First-principles data

[rev-vdW-DF2] Cu on W's site in free-standing monolayer 2H-WS2: stable defect charge q (EF = midgap) = 0.00 e
[rev-vdW-DF2 on r2SCAN+rVV10 geometries] amorphous Zn2SiO4, reaction Si-O + H2O → Si-OH + H-O of one molecule with one Si-O bond, lowest found in a search over such bonds (remark: barely checked against measurements; a learned potential made the glass; probably about 0.2 eV too low, to judge by coupled cluster on molecules; the search is unsure in glasses with a metal; the molecule may have easier ways to react): ETS (vs. free gas + empty glass) = -0.02 eV
[rev-vdW-DF2 on r2SCAN+rVV10 geometries] amorphous Sc2O3, reaction Sc-O + H2O → Sc-OH + H-O of one molecule with one Sc-O bond, at one 2.04 Å bond picked as typical, with the attacked Sc bonded to 5 O, and the leaving O to 4 Sc at angles of 88°, 89° and 134° to the bond (remark: the same calculation in r2SCAN+rVV10 missed its lab check on reaction energies; a learned potential made the glass; other bonds change too; the search is unsure in glasses with a metal; the molecule falls apart with no barrier; the attacked bond doesn't fully break): energy of reaction from the separated gas molecule and glass, negative when energetically favored = 0.83 eV
[RPBE] Si(001)/SiO2 system, Si dangling bond (backed by three Si, a model of the Pb1 centre) near the interface, 0.6 Å into the Si from interface 2, total charge 0, reaction: Si• + H2 → Si-H + H (remark: one path at one site in one model; the end is hardly a minimum; the products have a lower arrangement; the same calculation in HSE06 missed its lab check): energy of the final state with respect to the neutral dangling bond plus free H2 = 1.50 eV
[r2SCAN+rVV10] Ir(111) (one adatom), reaction Ir(HCOO)3* → Ir(HCOO)3(g) at the added Ir atom (originally bonded to 3 Ir), 1.59 nm² surface cell (remark: not checked against measurements; a state may be metastable): etch product desorption energy = 4.72 eV
[DFT (r2SCAN)] P at the (10-12)[1-210] symmetric tilt grain boundary in hcp Ru, substituting for Ru, 2.92 solute atoms per nm²: minimum P-Ru distance = 2.47 Å, Bader charge on the phosphorus solute = -0.31 e, Δδn (normal expansion, relative to clean GB) = -0.10 Å
[HSE06 (relaxed in HSE06)] low-density amorphous InGaZnO4 (5.53 g/cm³) with one O atom replaced by N, O site, original bond lengths 1.90 Å (Ga) and 2.25, 2.25, 2.32 Å (In) (remark: a learned potential made the glass; not checked against measurements, and a related check on crystals missed; the RPA puts such levels lower in energy; one site in one model): E_CBM - E(+/−) = 0.79 eV
[DFT (r2SCAN)] amorphous In-Ga-Zn oxide (In:Ga:Zn = 1:2:1), Zn atom (bonded to 3 O; to 4 O without the defect; 1.51 Å from the defect) at an O vacancy (charge 0; the missing O was bonded to 1 Ga and 3 Zn; nearest metals Zn at 1.5 Å, Zn at 1.6 Å, Zn at 1.6 Å, Ga at 2.7 Å and In at 3.5 Å) (remark: not checked against measurements; a learned potential made the glass; with the core hole its sign may differ): initial-state ΔBE(Zn 1s) vs. the Zn mean in the defect-free film = 0.60 eV, initial-state chemical shift of the Zn 1s XPS binding energy from the same atom's defect-free value = 0.62 eV
[r2SCAN with HSE06 band edges + a polaron self-interaction correction] YAl3N4 (Cm), La_{Y} center, alloy with ordered site occupancies, growth conditions best suited to forming the defect, μ_La − μ_La(elemental) = -2.05 eV, μ_Y − μ_Y(elemental) = -2.89 eV (remark: the host itself is unstable; the chemical potentials are unsure; not checked against measurements): formation energy in the +1 charge state with the Fermi level at the valence band maximum = 0.34 eV
[PBEsol + Boltzmann transport with a constant relaxation time] Zr2Si (I4/mcm), relaxed using the r2SCAN functional (remark: the same calculation in r2SCAN missed its lab check on Hall coefficients for a constant mean free path; a component's sign depends on the scattering that is assumed; so anisotropic that a polycrystal's value can lie far from the mean): low-field Hall coefficient R0 for H ∥ a at T = 295 K = 0.673 ×10⁻¹⁰ m³/C, low-field ordinary Hall coefficient RH at 295 K for B ∥ c = 13.6 ×10⁻¹⁰ m³/C, 295 K ordinary Hall coeff. (low field, avg. over directions, − for electrons, + for holes) = 4.97 ×10⁻¹⁰ m³/C
[DFT (r2SCAN)] RuAl (Pm-3m), [111] tensile deformation with full transverse and shear relaxation: elastic modulus E in the small-strain limit = 335 GPa
[hybrid DFT (HSE06)] a Ga vacancy near the interface of Al2O3 on GaN(0001), 0.8 Å into the GaN from interface 1, the Ga face, (0001), of GaN against Al2O3, at a site bonded to 3 N + 1 O (remark: one site in one model): M_tot (spin) for charge state -1 = 2 μ_B, shortest N–N internuclear distance across the vacancy with defect charge q = -1 = 3.45 Å, maximum Hirshfeld spin moment on a single atom (N), charge state -1 = 0.76 μ_B